A 2D slab of SrH2S2 [P-3m1] (layer count 1) was studied in r2SCAN+D3(BJ), where its electron affinity equals 0.95 eV.
Zn6Au8TiHf [Cmmm] was studied in DFT (PBEsol), where its volume equals 15.9 Å³/atom.
BaSrSi4 [P2/m] was studied in mBEEF, where its volume equals 24.5 Å³/atom.
A neutral Mg vacancy in Mg3Sc3Rh2 [P-62m] (24-atom cell) was studied in r2SCAN meta-GGA, where its mean outward shift of the defect site's first shell of neighbours equals -0.004 Å and its largest shift of a host atom equals 0.168 Å.
Within PET-MAD-S 1.6 (machine-learned potential), CdZn2Pd3Y3 [Amm2] is found to have a shear modulus (Hill average) of 26.45 GPa, a Young's modulus (Hill average) of 71.71 GPa, a highest zone-centre vibration of the computed cell of 172.0 cm⁻¹, an energy of mixing from YPdZn and YPdCd in the P-62m structure of 3.499 meV/atom, a Poisson's ratio (Hill average) of 0.356 and a longitudinal speed of sound in a polycrystal of 3.950 km/s.
ZrMoWO8 [Cm] was studied in DFT (PBEsol), where its long-wavelength refractive index (mean over directions) equals 2.022.
A (10-10) film of MgRh2 (about 13 Å thick, with Al for the outermost Mg) was studied in HSE12s, where its computed band gap equals 0.00 eV.
Within DFT (PBEsol), Cd3LiCsO4(010) [Cm] (5.6-Å-thick slab) is found to have a surface energy of 0.74 J/m2.
Ni3PdTiZr2As4 [Pm] was studied in r2SCAN+rVV10, where its computed gap between filled and empty levels equals 0.000 eV.
A Co substitutional on In (Co_In) in zinc-blende indium(III) antimonide [F-43m] (site fraction 1/16) was studied in mBEEF (remark: doubtful: the moment doesn't fit the electron count, so bands are partly filled on this k-mesh), where its net spin moment of the cell equals 2.888 μB and its largest spin moment on one atom equals 2.120 μB.
Within HSE06 hybrid DFT, Al4GaAs3Sb2 [I-4m2] is found to have a computed widest gap near the Fermi level of 1.516 eV and a computed gap between filled and empty levels of 1.516 eV.
Within r2SCAN+rVV10, a Cr substitutional on vanadium (Cr_V) in cubic trivanadium silicide (with 16.7% chromium) is found to have a density of states within about 0.4 eV of the Fermi level of 1.048 states/eV per atom.
A film, in (100) orientation, of SnRuCa (slab thickness of about 9 Å, indexed in the ordered cell, Ca atoms nearest the surface replaced with Cd) was studied in HISS (remark: doubtful: a label or description may not fit the structure that was computed), where its work function equals 4.38 eV.
Within r2SCAN meta-GGA, MnTl2SiSe4(100) [I-42m] (4.0-Å-thick slab) (remark: not the ground state) is found to have a magnetic moment of 0.62 μB/atom.
Within r2SCAN meta-GGA, Pb4SnSe5S [C2/m] is found to have a density of 7.130 g/cm³, a mean distance to the nearest neighbour of 2.814 Å, a lattice constant a of 13.11 Å, a lattice constant b of 6.047 Å, a lattice constant c of 8.552 Å and a β of the conventional cell of 109.3 °.
Ti4WGe3 [C2/c] was studied in SCAN+rVV10, where its density of states within about 0.4 eV of the Fermi level equals 0.685 states/eV per atom.